## TaNb4Si3 (space group I4/mcm), (100) surface, 10.0 Å film
BEEF-vdW results
work function Φ: 4.46 eV

## Y5Te, (110) slab, around 13 angstroms thick, outermost yttrium swapped out for lanthanum
vdW-DF-cx results
work function Φ: 2.21 eV

## ScIrAl2, (001) slab, ~14 Å thick, indexed on the ordered crystal's axes
hybrid DFT (HSE06) results
work function Φ: 4.03 eV

## monoclinic Pt8PdAl2 (space group C2/m, #12), (001) face, thickness t = 17.8 Å
vdW-DF3-opt2 results
work function Φ: 5.22 eV

## Ti2Nb2C3 (space group C2/m), (001) surface, 15.8 Å film
DFT (PBEsol) results
work function Φ: 3.44 eV

## Au3InAl (space group P21/m), (010) surface, 4.3 Å film
DFT (r2SCAN) results
work function Φ: 4.39 eV

## Cu3Si (space group Pm-3m), (111) surface, 8.3 Å film
DFT-LDA results
work function Φ: 5.17 eV

## tetragonal U2Ru2Sn (space group P4/mbm, #127), (100) face, thickness t = 7.5 Å
r2SCAN+SOC results
work function Φ: 3.26 eV

## ZnSnO3 (space group R3m), sheet, 2 layers
optPBE-vdW results
remark: doubtful
work function Φ: 5.64 eV

## triclinic AgC2S2O6F6 (space group P-1, #2), two-dimensional (2D) nanosheet, 2-layer slab
HSE06+D3(BJ) results
remark: doubtful
work function Φ: 7.46 eV

## cubic Mn3Pt (space group Pm-3m, #221), (311) face, thickness t = 6.5 Å
DFT (r2SCAN) results
remark: doubtful
work function Φ: 3.83 eV

## trigonal RuCoCu2Al6 (space group P3m1, #156), (11-20) face, thickness t = 8.2 Å
DFT (r2SCAN) results
work function Φ: 4.62 eV

## Nb4AlC2As (space group P-6m2), (11-20) surface, 8.0 Å film
r2SCAN+D3(BJ) results
work function Φ: 3.77 eV

## tetragonal TaNb2Al (space group P4/mmm, #123), (110) face, thickness t = 11.9 Å
r2SCAN+SOC results
work function Φ: 4.75 eV

## HfCu4Zn4 (space group I4/mmm), (100) surface, 16.8 Å film
DFT (r2SCAN) results
work function Φ: 4.68 eV

## ScTi3, (001) slab, t_film ≈ 9 Å, surface ∥ parent {0001}_hex, Y replacing the outermost Sc
DFT (PBEsol) results
work function Φ: 3.58 eV